Task: estimate the r²SCAN result for a calcium-on-barium substitution in hexagonal barium disilicide (BaSi$_2$) in P6/mmm (sublattice concentration 1/12).
Answer: lattice parameter a 4.127 Å, unit-cell edge length c 5.055 Å, average distance from the impurity site to the 12 nearest atoms 3.409 Å and lattice volume change on a per-atom basis -1.339 %